Calculated properties

| crystal | symmetry | case | functional | remark | substitution energy [eV] |
|---|---|---|---|---|---|
| HgZnTe2 | P1 | Bi_Zn defect (site 1 of 3), substitution level 1/6 | DFT (LDA) | doubtful: it includes the strain energy of another functional's geometry | 1.86 |
| Ge3Si11C2 | P1 | B_C defect (next to 4 Si), substitution level 1/4 | DFT-r2SCAN | - | -0.90 |
| AuAg5In2 | Pbam | Cd_Ag defect (site 3 of 3), substitution level 1/20 | PET-OMat-S (machine-learned potential) | - | 0.08 |
| GaAl2PSb2 | P3m1 | Zn substituting for Al (next to 4 Sb), 1 in 18 | r2SCAN+SOC | doubtful: it includes the strain energy of another functional's geometry | 0.58 |